Simulation summary

monoclinic intermetallic Ba₂Mg₂ScBi₄(001) slab (#12), 7.2 Å slab; DFT-r2SCAN; workfunction 2.9 eV